1. CsPdBi [Cmcm], no spin: r²SCAN+rVV10 cell volume per atom 31 A^3/atom